gaseous Mg(vinyl)2⁺, doublet, cation of: divinylmagnesium | ωB97X-D3(BJ) | stockholder (Hirshfeld) charge on Mg: 0.82 e | least positive Hirshfeld charge on one vinyl ligand: -0.18 e | most positive Hirshfeld charge on one vinyl ligand: 0.36 e | Hirshfeld spin density on Mg: 0.07 | lowest Hirshfeld spin population on one vinyl ligand: 0.04 | highest Hirshfeld spin population on one vinyl ligand: 0.90
Si-O bond breaking by F⁻(aq) in SiO$_2$ modeled as a SiF$_3$-OSi(OH)F$_2$ cluster, 3 further explicit waters, etchant at 1 mol/L, associative path | B3LYP-D4/C-PCM (remark: this method missed its lab check) | Gibbs free energy increase at 25 °C between the two points that define the ωB97M-V barrier: 44.7 kJ/mol